rev-vdW-DF2 predicts that Cr_W–V_Se complex in free-standing monolayer 2H-WSe₂ (remark: its spin or shape changed in this method; such values missed their lab check) has a transition level above valence band (+1/0) of -0.57 eV, a transition level below conduction band (+1/0) of 2.17 eV, a transition level relative to the vacuum level (+1/0) of -5.88 eV, a transition level above valence band (0/-1) of 0.89 eV, a transition level below conduction band (0/-1) of 0.71 eV and a transition level relative to the vacuum level (0/-1) of -4.42 eV.
HSEsol gives Hf on In's site next to Li on Zn's site in InGaZnO4 (P2/m) (with its cations ordered, in its lowest form at each charge) (remark: the pair may not be bound; one charge would lose its carrier to a band; not checked against measurements) a transition level above valence band (+2/+1) of -0.04 eV, a pressure coefficient of the transition level's height above the valence band (+2/+1) of -26 meV/GPa and a pressure coefficient of the transition level's depth below the conduction band (+2/+1) of 48 meV/GPa.
G0W0 from r2SCAN + r2SCAN relaxation energies gives interstitial Ta in rutile SnO2 (P42/mnm) (remark: a lower state may be missing; spin-orbit coupling matters here, and is left out; less sure for a partly filled d or f shell; an unsure finite-size correction; the host's gap may be too narrow; not converged with the cell's size; not checked against measurements) a transition level above valence band (+5/+3) of 2.26 eV.
r2SCAN with HSE06 band edges gives beryllium substituting for carbon (Be_C) in beta-carborundum (remark: an unsure finite-size correction; a charge may not be stable) a transition level above valence band (+4/+3) of 0.79 eV, a transition level below conduction band (+4/+3) of 1.44 eV, a transition level above valence band (+3/+2) of 1.00 eV and a transition level below conduction band (+3/+2) of 1.23 eV.
r2SCAN with HSE06 band edges predicts that boron substituting for aluminum (B_Al) in normal spinel magnesium aluminum oxide (remark: the host's gap may be too narrow; the carriers probably lie mostly on the host's atoms) has a transition level above valence band (0/-2) of 6.88 eV and a transition level below conduction band (0/-2) of 0.30 eV.
rev-vdW-DF2 predicts that substitutional Sn on the Te site in freestanding 2H-MoTe₂ monolayer (remark: such values missed their lab check) has a transition level above valence band (+1/0) of -0.01 eV, a transition level below conduction band (+1/0) of 1.12 eV, a transition level relative to the vacuum level (+1/0) of -5.09 eV, a transition level above valence band (0/-1) of 0.76 eV, a transition level below conduction band (0/-1) of 0.35 eV and a transition level relative to the vacuum level (0/-1) of -4.32 eV.
rev-vdW-DF2 predicts that substitutional Rh on the Mo site in freestanding 2H-MoS₂ monolayer (remark: such values missed their lab check) has a transition level above valence band (0/-1) of 1.30 eV, a transition level below conduction band (0/-1) of 0.43 eV and a transition level relative to the vacuum level (0/-1) of -4.86 eV.
hybrid DFT (HSE06) gives tantalum substituting for tungsten (Ta_W) in tungstic oxide (P2₁/c) (remark: spin-orbit coupling matters here, and is left out; less sure for a partly filled d or f shell; a charge may not be stable; the carriers may be the host's own; the host's gap is unsure) a transition level above valence band (+3/+2) of 0.27 eV and a transition level below conduction band (+3/+2) of 2.84 eV.